Calculated properties

At the Meep, on r2SCAN level, Nb [Im-3m] shows a wire-grid extinction ratio at 365 nm of 32.9 dB and a wire-grid transmittance at 365 nm of 66 %. According to Meep, on r2SCAN+rVV10, Ti4NiBi2 [I4/mcm] (gap: HSE06, wavelength: 365, period: 100, width: 30, height: 150) has a wire-grid extinction ratio at 365 nm of 34.1 dB and a wire-grid transmittance at 365 nm of 64 %. At the Meep, on r2SCAN+U with the gap of G₀W₀@r2SCAN level, La2NiO6Zn [R-3, rhombohedral] (gap: G0W0, wavelength: 365, period: 100, width: 30, height: 150) shows a wire-grid extinction ratio at 365 nm of 17.2 dB and a wire-grid transmittance at 365 nm of 63 %. According to Meep, on r2SCAN, IrMn2 [Cmmm, orthorhombic] has a wire-grid extinction ratio at 365 nm of 35.0 dB and a wire-grid transmittance at 365 nm of 68 %. According to Meep, on r2SCAN, LiNb10O18 [P2_1/c, monoclinic] has a wire-grid extinction ratio at 365 nm of 11.7 dB and a wire-grid transmittance at 365 nm of 72 %. According to Meep, on r2SCAN+rVV10 with the gap of HSE06, Tl2MnCl4 [P21/m] has a wire-grid extinction ratio at 365 nm of 0.0 dB and a wire-grid transmittance at 365 nm of 96 %. At the Meep, on r2SCAN+rVV10 level, CuCd2InSe4 [Cm] shows a wire-grid extinction ratio at 365 nm of 12.0 dB and a wire-grid transmittance at 365 nm of 77 %. At the Meep, on r2SCAN+rVV10 level, bcc Fe shows a wire-grid extinction ratio at 365 nm of 38.0 dB and a wire-grid transmittance at 365 nm of 64 %. According to Meep, on r2SCAN+rVV10, AgHgLu2 [Fm-3m, cubic] has a wire-grid extinction ratio at 365 nm of 21.6 dB and a wire-grid transmittance at 365 nm of 65 %. According to Meep, on r2SCAN, In2OY6 [Fm-3m, cubic] has a wire-grid extinction ratio at 365 nm of 16.9 dB and a wire-grid transmittance at 365 nm of 64 %. At the Meep, on r2SCAN level, Al4HfMg [F-43m, cubic] shows a wire-grid extinction ratio at 365 nm of 38.0 dB and a wire-grid transmittance at 365 nm of 70 %. At the Meep, on r2SCAN level, Co4Fe5Ge [R-3m, rhombohedral] shows a wire-grid extinction ratio at 365 nm of 31.5 dB and a wire-grid transmittance at 365 nm of 67 %. According to Meep, on r2SCAN, C4TaTi4 [C2/m, monoclinic] has a wire-grid extinction ratio at 365 nm of 31.5 dB and a wire-grid transmittance at 365 nm of 65 %. At the Meep, on r2SCAN level, Fe2Ge2Tb [I4/mmm, tetragonal] shows a wire-grid extinction ratio at 365 nm of 24.1 dB and a wire-grid transmittance at 365 nm of 66 %. At the Meep, on r2SCAN level, Fe3P [Fm-3m] shows a wire-grid extinction ratio at 365 nm of 31.5 dB and a wire-grid transmittance at 365 nm of 66 %. At the Meep, on r2SCAN level, AsHf6Sn2 [P-62m, hexagonal] (gap: HSE06, wavelength: 365, period: 100, width: 30, height: 250) shows a wire-grid extinction ratio at 365 nm of 48.6 dB and a wire-grid transmittance at 365 nm of 53 %.